First-principles data

Compound, Space group, Theory, Bulk modulus K [GPa]
intermetallic BaMgIrAl2, #123, r²SCAN, 72